{"formula": "Ag2BeSiS4", "sg": "Pc", "xc": "HSE06 hybrid DFT", "calculated minimum vertical gap between the valence and conduction bands [eV]": 3.61, "bandgap calculated with spin–orbit coupling (SOC) [eV]": 3.58}